Calculated properties

When rhombohedral lanthanum hafnium oxide (La$_6$HfO$_{12}$) (R$\bar{3}$) is calculated with DFT-r2SCAN, the volume dependence of the magnetic moment, ∂ln m/∂ln V is 0.23 and the bulk modulus −V(∂P/∂V) is 133 GPa. We ran r2SCAN+rVV10 on triclinic ScPSe$_2$S$_2$ (P$\bar{1}$) and found that its Bader partial charge averaged over Sc sites is 1.83 e, its Bader partial charge averaged over P sites is 0.99 e, its Bader partial charge averaged over Se sites is -0.53 e and its Bader partial charge averaged over S sites is -0.88 e. When KH3Se2O6 (Pbcn) is calculated with r2SCAN+rVV10, the volume is 12.6 A^3/atom. When monoclinic C$_{12}$H$_{14}$O$_4$Zn (Cc) is calculated with r2SCAN+rVV10, the per-atom electron population of the occupied O(2p) states is 4.8 and the mean energy of the filled oxygen 2p states measured from the valence band edge is -3.23 eV.